{"formula": "the reaction MoOBr* → MoO* + Br* on Mo(111)", "xc": "optB88-vdW//rev-vdW-DF2", "remark": "this method puts whole depositions too far uphill", "reaction energy for separately adsorbed reactants and products [eV]": -0.07}
{"formula": "reaction RuO(dmbd)* → RuO* + dmbd* on Ru(10-15)", "case": "dmbd: 2,3-dimethylbutadiene", "xc": "rev-vdW-DF2", "remark": "this method puts whole depositions too far uphill", "reaction energy for separately adsorbed reactants and products [eV]": -0.59}
{"formula": "amorphous SiO2 with 4.1×10¹⁴ OH/cm²", "case": "reaction O-H* + SiH2I2 → O-SiHI2* + H2, 1.45 nm² cell", "xc": "optB88-vdW//r²SCAN+rVV10", "remark": "not checked against measurements; one patch of a glass that a learned potential made; the slab has a lower form", "reaction energy from the separated reactants to the adsorbed products [eV]": -1.29, "net reaction energy with reactants and products at infinite separation [eV]": -1.22, "E_des of the gaseous product [eV]": 0.07}
{"formula": "surface reaction SiH3SiH2_ads → SiH3_ads + SiH2_ads over W(110)", "xc": "RPBE//rev-vdW-DF2", "remark": "not checked against measurements; an adsorbate has partly split", "reaction energy for separately adsorbed reactants and products [eV]": -0.16}
{"formula": "elementary step O3* + * → O2* + O* on Ir(211)", "xc": "r²SCAN+rVV10//rev-vdW-DF2", "remark": "not checked against measurements; a stray imaginary mode, so a lower structure may lie near", "reaction energy for separately adsorbed reactants and products [eV]": -3.12}
{"formula": "reaction NH* → H* + N* on Si/Ti-terminated C54-TiSi2(131) (axes a < b < c)", "xc": "RPBE//rev-vdW-DF2", "remark": "not checked against measurements", "reaction energy for separately adsorbed reactants and products [eV]": 0.31}
{"formula": "the reaction RhCp(CO)2* + O* → Rh(cyclo[CCHCHCHCH])(CO)2* + OH* on Rh(211)", "xc": "rev-vdW-DF2", "remark": "this method puts whole depositions too far uphill; a bond is so stretched that an adsorbate may be little more than its pieces", "reaction energy for separately adsorbed reactants and products [eV]": 0.01}
{"formula": "uncovered AlN (10-10) crystal face", "case": "etch step *AlBr + HBr(g) → *AlBr-Br + H (on 1 N) (HBr splitting its H-Br bond; once the site has reacted with 1 HBr), 0.93 nm² cell", "xc": "RPBE//r²SCAN+rVV10", "remark": "not checked against measurements; other bonds change too; the product isn't quite the equation's", "ΔE_rxn from isolated reactants to product [eV]": -2.42}
{"formula": "amorphous Si3N4 with 4.3 NH2 and 4.3 NH per 100 Å² of surface", "case": "reaction N-H* + AlH3(NMe3) → N-AlH2(NMe3)* + H2 (AlH3(NMe3) = trihydrido(trimethylamine)aluminium), 1.16 nm² cell", "xc": "HSE06-D3(BJ)//r²SCAN+rVV10", "remark": "not checked against measurements; its edge-sharing tetrahedra may be unusually reactive; one patch of a glass that a learned potential made; the slab has a lower form", "reaction energy from the separated reactants to the adsorbed products [eV]": -1.47, "net reaction energy with reactants and products at infinite separation [eV]": -1.33, "reaction energy from the separated reactants to the separated products, with the surface annealed [eV]": -1.31, "E_des of the gaseous product [eV]": 0.15}
{"formula": "H-free a-SiO_xC_y with 9 at.% C (cell composition Si42C10O64)", "case": "reaction Si-O + H2 → Si-H + H-O of one molecule with one Si-O bond, at one 1.63 Å bond picked as typical, with the attacked Si bonded to 4 O, and the leaving O to 2 Si at an angle of 134° to the bond", "xc": "r²SCAN+rVV10", "remark": "this method missed its lab check on reaction energies; the glass is a bond-switching model", "energy of the product minus that of the free molecule plus the empty glass [eV]": 1.65}
{"formula": "the reaction TaBr5* + AlCl3* → AlBrCl3* + TaBr4* on Al-terminated Al3Ta(110)", "xc": "RPBE//rev-vdW-DF2", "remark": "this method puts whole depositions too far uphill", "reaction energy for separately adsorbed reactants and products [eV]": -0.76}